DFT-PBE gives orthorhombic Ca$_{2}$AgPb in Amm2, orthorhombic a ΔH$_{f}$ of -0.40 eV atom⁻¹.